DFT results

amorphous SiBCN network in which 8% of the atoms are hydrogen (simulation cell Si28B24N54C8H10), reaction B-N + CH3OH → B-OCH3 + H-N of one molecule with one B-N bond, one B–N bond (1.46 Å) chosen for a low-lying TS, with 2 N and 1 C around the attacked B, and 1 B and 2 Si around the leaving N, whose other bonds lie at 109° and 114° to it; PBE0-D3(BJ) on r²SCAN+rVV10 geometries (remark: not checked against measurements; the glass is a bond-switching model; this glass's gap and easiest reactions may be those of defects); energy of the molecule beside the bond before it reacts (relative to the free gas and the empty glass) -0.76 eV
amorphous Si52N56H16 (a model of Si-rich SiN:H at 13 at.% H concentration), reaction Si-H + HCl → Si-Cl + H2 of one molecule with one Si-H bond, 1.48 Å bond taken as typical, attacked Si (1 H, 2 N, 1 Si), leaving H (1 Si); rev-vdW-DF2 on r²SCAN+rVV10 geometries (remark: not checked against measurements; the glass is a bond-switching model); energy of the molecule beside the bond before it reacts (relative to the free gas and the empty glass) 0.49 eV
amorphous Si4O5N2, reaction Si-N + HCl → Si-Cl + H-N of one molecule with one Si-N bond, at one 1.73 Å bond picked as typical, with the attacked Si bonded to 2 O and 2 N, and the leaving N to 3 Si at angles of 107° and 129° to the bond; PBE0-D3(BJ) on r²SCAN+rVV10 geometries (remark: not checked against measurements; a learned potential made the glass); energy of the molecule beside the bond before it reacts (relative to the free gas and the empty glass) -0.46 eV
Ta3N5 in the amorphous state, reaction Ta-N + HBr → Ta-Br + H-N of one molecule with one Ta-N bond, one typical reaction site, bond length 2.12 Å, first shell of the attacked Ta: 6 N, of the leaving N: 4 Ta at 88°, 99° and 171° to the bond; rev-vdW-DF2 on r²SCAN+rVV10 geometries (remark: not checked against measurements; a learned potential made the glass; other bonds change too; the search is unsure in glasses with a metal); energy of the molecule beside the bond before it reacts (relative to the free gas and the empty glass) 3.78 eV
Al2SiO5 in the amorphous state, reaction Si-O + HCl → Si-Cl + H-O of one molecule with one Si-O bond, site selected as typical, Si–O distance 1.61 Å, first shell of 4 O for the attacked Si and 2 Si for the leaving O, Si–O–Si = 144°; PBE0-D3(BJ) on r²SCAN+rVV10 geometries (remark: not checked against measurements; a learned potential made the glass; other bonds change too; the search is unsure in glasses with a metal; includes a lasting rearrangement of the glass); energy of the molecule beside the bond before it reacts (relative to the free gas and the empty glass) -0.36 eV
amorphous Zr2Al2O7, reaction Al-O + H2 → Al-H + H-O of one molecule with one Al-O bond, at one 1.83 Å bond picked as typical, with the attacked Al bonded to 5 O, and the leaving O to 2 Al and 1 Zr at angles of 105° and 152° to the bond; r²SCAN on r²SCAN+rVV10 geometries (remark: not checked against measurements; a learned potential made the glass; the search is unsure in glasses with a metal); energy of the molecule beside the bond before it reacts (relative to the free gas and the empty glass) 0.72 eV
amorphous SiOCN network in which 11% of the atoms are hydrogen (simulation cell Si40O40N18C10H14), reaction Si-O + CH3OH → Si-OCH3 + H-O of one molecule with one Si-O bond, one scissile bond of 1.63 Å selected for a low-lying transition state, with 4 O around the target Si and 2 Si around the leaving O, whose other bond is at 144° to it; PBE0-D3(BJ) on r²SCAN+rVV10 geometries (remark: not checked against measurements; the glass is a bond-switching model); energy of the molecule beside the bond before it reacts (relative to the free gas and the empty glass) -0.80 eV
hydrogenated amorphous carbon (a-C:H) with 36% H (modelled as C96H54), reaction C=C + HBr → C(Br)-CH of one molecule with one C=C bond, at one 1.32 Å bond picked as typical, with the attacked C bonded to 3 C, and the double bond's other C to 3 C at angles of 116° and 126° to the bond; rev-vdW-DF2 on r²SCAN+rVV10 geometries (remark: not checked against measurements; the glass is a bond-switching model); energy of the molecule beside the bond before it reacts (relative to the free gas and the empty glass) -0.34 eV
amorphous SiO2 network averaging 1/6 OH group per Si atom (model stoichiometry Si36O75H6), reaction Si-O + H2S → Si-SH + H-O of one molecule with one Si-O bond, one scissile bond of 1.61 Å selected for a low-lying transition state, with 4 O around the target Si and 2 Si around the leaving O, whose other bond is at 140° to it; rev-vdW-DF2 on r²SCAN+rVV10 geometries (remark: not checked against measurements; the glass is a bond-switching model); energy of the molecule beside the bond before it reacts (relative to the free gas and the empty glass) -0.52 eV
amorphous porous organosilicate (SiCOH) with a 2:3 molar ratio of methyl groups to silicon (Si27C18O45H54 structural model), reaction Si-CH3 + H2S → Si-SH + CH4 of one molecule with one Si-CH3 bond, one bond chosen for a low TS, 1.84 Å long, coordination 3 O + 1 C at the attacked Si and 3 H + 1 Si at the leaving C, angles to the bond at that C 111°, 111°, 112°; r²SCAN on r²SCAN+rVV10 geometries (remark: not checked against measurements; the glass is a bond-switching model); energy of the molecule beside the bond before it reacts (relative to the free gas and the empty glass) -0.16 eV